Calculated properties

DFT (r2SCAN) gives a Zr atom (bonded to 7 O at 2.00 to 2.53 Å and 1 N at 2.39 Å; bonded to the added N; 2.8 Å into the orthorhombic Hf0.5Zr0.5O2 from the electrode's outer plane that the polarization points away from) at interstitial N (1.4 Å outside the electrode's outer plane that the polarization points away from) in a stack of orthorhombic-phase Hf0.5Zr0.5O2 with TiN(111) top and bottom electrodes and 5.6 O atoms added per nm² (remark: one small model of the interface; the oxide has a head-to-head domain wall; includes a wider rearrangement of the stack; atoms move off their sites) a Bader partial charge q of zirconium (ground state) of 2.60 e and a change in the atom's electron count on creating its core hole, for bands within about 1 eV of the Fermi level of 0.77. DFT (r2SCAN) gives vacancy-mediated zirconium diffusion in NbB2 (niobium diboride) (space group P6/mmm) (substitutional on the Nb site, paired with V_Nb) a q_Bader(Zr) at the transition state of 1.58 e, a μ(Zr) at the transition state of 0 μB, a V_rel (saddle point) of 4.3 Å³, a d_min(Zr-B) at the TS of 2.19 Å and a d_min(Zr-Nb) at the TS of 2.79 Å. DFT (r2SCAN) predicts that Zr on Al's site next to Zr on Al's site in alpha-Al2O3 (space group R-3c) (charge 0, atom: Zr with 6 O at 2.07 to 2.17 Å and 1 Zr at 2.61 Å, part of the defect) (remark: the ground state's spin is unsure) has a ground-state q_Bader(Zr) of 2.09 e. r²SCAN on r²SCAN+rVV10 geometries predicts that a surface Zr atom (bonded to 5 O, and to O of the adsorbate; 1.1 Å below the adsorbate-free surface's top heavy atom) beside intact adsorbed CF3COOH on bare monoclinic ZrO2(-111) (coverage 0.75 per nm²) (remark: at best metastable, as a reacted form is lower; a bond of the surface opens) has a ground-state partial charge on Zr from Bader analysis of 2.64 e and a final-state Bader charge of Zr, including the core-hole charge of 2.69 e. r²SCAN on r²SCAN+rVV10 geometries predicts that a Zr atom (bonded to 4 N, and to O of the surface) of intact adsorbed Zr(NEtMe)4 on SiO2 (amorphous, dried, strained and exposed Si, free OH: 1.4/nm²) (θ = 0.69 nm⁻²) (remark: one small patch, and a learned potential made the glass; the surface is metastable, as it has a lower form; at best metastable, as a reacted form is lower) has a ground-state partial charge on Zr from Bader analysis of 2.37 e, a final-state Bader charge of Zr, including the core-hole charge of 2.28 e and a Bader electrons gained by the adsorbate upon core-hole creation (overestimates the charge transfer) of 0.14. DFT (r2SCAN) gives the C_O-Sr_Hf associate in HfZrO4 (HZO) (space group Pc) (ferroelectric orthorhombic phase with alternating (001) planes of Hf and Zr, q = -2, at the O site neighboring 2 Hf at 2.12–2.24 Å and 2 Zr at 2.15–2.26 Å) a Bader effective charge of an individual Zr atom at a distance of 2.8 Å from the defect center of 2.55 e, a Bader effective charge of an individual O atom at a distance of 3.0 Å from the defect center of -1.35 e, a Bader effective charge of an individual O atom at a distance of 3.1 Å from the defect center of -1.32 e, a mean Bader charge on 2 O atoms at 3.2 Å from the defect centre of -1.31 e, a Bader effective charge of an individual O atom at a distance of 3.3 Å from the defect center of -1.34 e and a Bader effective charge of an individual O atom at a distance of 3.7 Å from the defect center of -1.31 e. r²SCAN+rVV10 gives 1T-PtS2 monolayer, free-standing, with adjacent upper-face and lower-face S vacancies at minimum separation and one Zr atom (at its landing site) a q_Bader(Zr) of 1.74 e, a Hirshfeld spin moment of Zr of 0.00 μB, a net magnetic moment (spin) of 0.0 μB and a nearest-neighbour Zr–Pt distance of 2.48 Å. DFT (r2SCAN) gives the Zr_Rh defect in RhAl (rhodium aluminide) (space group Pm-3m) a Zr Bader charge of 1.04 e, a magnetic moment on the Zr atom of 0 μB, a relaxation volume of 12.3 Å³, a shortest Zr-Al interatomic distance of 2.73 Å and a shortest Zr-Rh interatomic distance of 2.96 Å. DFT (r2SCAN) predicts that cleavage through a sheet of Zr on Mo sites in the (100) plane of Mo (molybdenum) (space group Im-3m) (2.52 Zr atoms/nm² (1 per 4 primitive in-plane cells), charge-neutral supercell, cleavage plane between atomic layers 1.58 Å apart, Zr in the crystal prior to cleavage) (remark: r2SCAN probably overstates the clean faces' magnetism) has a Zr Bader charge of 1.17 e, a shortest Zr-Mo interatomic distance of 2.777 Å and an elongation along the sheet normal of 0.07 Å. DFT (r2SCAN) gives Zr on V's site in V2N (space group P-31m) a Zr Bader charge of 1.37 e, a magnetic moment on the Zr atom of 0 μB, a relaxation volume of 8.2 Å³ and a shortest Zr-N interatomic distance of 2.11 Å. r²SCAN on r²SCAN+rVV10 geometries gives a Zr atom (in Cl3Zr; bonded to 3 Cl, and to 2 O of the surface) of reacted ZrCl4 (split into Cl3HOZr (with OH from the slab, on O) and Cl (on Ge)) on Ge(100)-(2×1), with one OH and one H on each dimer, and every OH on the same side of the row (coverage 0.78 per nm²) (remark: other products may be lower; less sure, as electrons probably drifted into a level that the hole pulls down) a final-state Bader charge of Zr, including the core-hole charge of 2.42 e and a Bader electrons gained by the adsorbate upon core-hole creation (overestimates the charge transfer) of 0.43. DFT (r2SCAN) predicts that an extra Zr atom in amorphous Zr41Si11N48 (relaxed from the largest voids, mean over sites) (remark: a learned potential made the glass) has a q_Bader(Zr) at the energy minimum of 1.90 e, a QTAIM atomic volume of Zr at the equilibrium position of 13.6 Å³, a local moment on the Zr atom at its resting site of 0 μB and an equilibrium distance between Zr and the closest atom of 2.12 Å.